First-principles data

Q: What does PET-MAD-S 1.6 (machine-learned potential) give for MgCd4S5 (space group R3m)?
A: The lowest zone-center optical phonon frequency (negative if imaginary) is 28.84 cm^-1.

Q: What does DFT-r2SCAN give for MgAg2SnSe4 (space group P-42m) (+1.5% uniaxial strain along [001])?
A: The calculated min. direct gap is 0.398 eV.

Q: What does DFT-PBEsol give for the yttrium aluminum silicide YAlSi (space group P-62m)?
A: The mean density of states in a window of roughly ±0.2 eV centred on EF is 0.317 states/eV per atom.

Q: What does DFT-r2SCAN give for Hg2Zn3S2Te3 (space group Imm2) (remark: doubtful: the gap is so narrow that the bands may be inverted)?
A: The electron effective mass m* is 0.06 m₀.

Q: What does HISS give for LaEuPd6Au4 intermetallic (space group Immm)?
A: The mean atomic volume is 19.7 Å³ per atom.

Q: What does DFT-PBEsol give for AgHgPSe4 (space group Pc)?
A: The mean atomic volume is 24.1 Å³ per atom.

Q: What does r2SCAN+SOC give for LaRhAl5 intermetallic (space group P4/mmm)?
A: The mean atomic volume is 19.3 Å³ per atom.

Q: What does DFT-HSE06 give for HfZr3Pd2 intermetallic (space group P4mm) (under 8 GPa) (remark: without LO-TO splitting)?
A: The maximum zone-center phonon frequency (no LO-TO splitting) is 251 cm^-1.

Q: What does DFT-HSE06 give for YAu2Si2 (space group I4/mmm)?
A: The mean density of states in a window of roughly ±0.2 eV centred on EF is 0.188 states/eV per atom.

Q: What does LDA (VWN) give for PdAuNiSn2 intermetallic (space group P3m1)?
A: The mean density of states in a window of roughly ±0.2 eV centred on EF is 0.417 states/eV per atom.

Task: estimate the AM05 result for the cobalt palladium copper nitride CoPdCu2N (space group P4/mmm) (-4.5% equibiaxial strain in (001), other strain components zero).
Answer: spin polarization near the Fermi level -52.13 %, largest single-site spin moment (m_max) 1.156 Bohr magnetons and half-trace of the in-plane stress tensor (compression negative) -26.09 GPa

Task: estimate the DFT-PBEsol result for SrLiAs (space group P63/mmc).
Answer: directional harmonic mean hole mass ⟨1/mh*⟩⁻¹ 0.201 m₀, shear modulus (VRH average) 35.78 GPa, aggregate Young's modulus Y (VRH) 83.97 GPa, elastic tensor component C11 99.81 GPa and elastic tensor component C12 17.99 GPa

Task: estimate the r2SCAN+rVV10 result for Sr2MgSbAs (space group Cmc2_1) (remark: doubtful: it includes the strain energy of another functional's geometry).
Answer: Sr2MgSb2–Sr2MgAs2 mixing energy (Cmc21 endmembers as reference) -1.704 meV/atom

Task: estimate the DFT (LDA) result for CaMgAu2 intermetallic (space group P4/mmm) (shear strain of +3.6% between the [100] and [001] directions).
Answer: mean density of states in a window of roughly ±0.2 eV centred on EF 0.389 states/eV per atom, avg. Fermi velocity vF 8.277 10⁵ m/s, elastic strain energy 2.441 meV/atom and shear stress component 1.208 GPa

Q: What does DFT-PBEsol give for LiAgB2O4 (space group I-4)?
A: The lowest zone-center optical phonon frequency (negative if imaginary) is 133.4 cm^-1, the average high-frequency dielectric constant is 3.749, the polarization-averaged long-wavelength refractive index is 1.936 and the double refraction (ne − no) is 0.002.

Q: What does DFT-PBEsol give for Ru3AgCu2 intermetallic (space group P4/mmm)?
A: The K0 is 226 GPa.

Q: What does DFT-PBEsol give for the titanium ruthenium silicide Ti2RuSi2 (space group Immm) ((001)-plane biaxial strain: +1.6%)?
A: The lowest zone-center optical phonon frequency (negative if imaginary) is 145.1 cm^-1.

Q: What does r2SCAN+D3(BJ) give for TaNbO2Br4I2 (space group Cm) (under uniaxial strain of +0.8% in the [001] direction)?
A: The lowest zone-center optical phonon frequency (negative if imaginary) is -122.0 cm^-1.

Q: What does PET-MAD-S 1.6+D3(BJ) (machine-learned potential) give for C4F12P2 (space group P-1)?
A: The shear modulus (VRH average) is 5.60 GPa, the aggregate Young's modulus Y (VRH) is 14.25 GPa and the Poisson's ratio (Hill) is 0.272.

Task: estimate the DFT-r2SCAN result for NiPd5Ag2 (space group P2/m).
Answer: net magnetization 0.26 μB/atom

Task: estimate the DFT-HSE06 result for scheelite-type SrMoO4 (space group I4_1/a).
Answer: calculated min. direct gap 5.258 eV

Q: What does DFT-HSE06 give for Sc3LiAl2 intermetallic (space group P4/mmm) (remark: without LO-TO splitting)?
A: The maximum zone-center phonon frequency (no LO-TO splitting) is 349 cm^-1.

Q: What does DFT-PBEsol give for GaAg3 intermetallic (space group Pm-3m)?
A: The mean atomic volume is 16.4 Å³ per atom.

Q: What does PET-OMat-S (machine-learned potential) give for Ga5Al3Sb4As4 (space group Amm2) (under uniaxial strain of +1.5% in the [100] direction)?
A: The lowest zone-center optical phonon frequency (negative if imaginary) is 50.71 cm^-1.

Task: estimate the DFT-r2SCAN result for zinc-blende CdS (space group F-43m) (+2% biaxial strain in the (111) plane).
Answer: elastic strain energy 5.729 meV/atom and half-trace of the in-plane stress tensor (compression negative) 1.944 GPa

Task: estimate the EAM (force field) result for Zr2PdAl3 intermetallic (space group R-3m) (remark: doubtful: it relaxed to a cell whose proportions differ from the given one's by over 8%).
Answer: lowest zone-center optical phonon frequency (negative if imaginary) 84.90 cm^-1

Q: What does OFR2 give for the lanthanum platinum gallium germanide LaPt2GaGe (space group I4mm)?
A: The mean atomic volume is 19.2 Å³ per atom.

Q: What does r2SCAN+D3(BJ)-ATM give for ScIn2AlN4 (space group Pmm2)?
A: The mean atomic volume is 11.2 Å³ per atom.

Task: estimate the DFT-r2SCAN result for Ca2FeCo3Si2P2 (space group C2) ((001)-plane biaxial strain: -2.4%).
Answer: mean density of states in a window of roughly ±0.2 eV centred on EF 0.417 states/eV per atom, elastic strain energy 15.20 meV/atom and half-trace of the in-plane stress tensor (compression negative) -7.532 GPa

Task: estimate the TM result for SrBe2PAs (space group I4mm).
Answer: electron effective mass m* 0.61 m₀

Q: What does DFT-r2SCAN give for RuIn2 (space group P4/mmm)?
A: The lowest zone-center optical phonon frequency (negative if imaginary) is 92.20 cm^-1, the ab-plane electron-phonon resistivity at 300 K is 5.811 micro-ohm cm, the e-ph resistivity at 300 K (I ∥ c) is 10.73 micro-ohm cm, the electron-phonon coupling strength λ is 0.225 and the mean free path le of conduction electrons at 300 K is 18.24 nm.

Q: What does SG4 give for the gallium aluminum arsenide GaAl2As3 (space group Immm)?
A: The E_f is -0.16 eV/atom.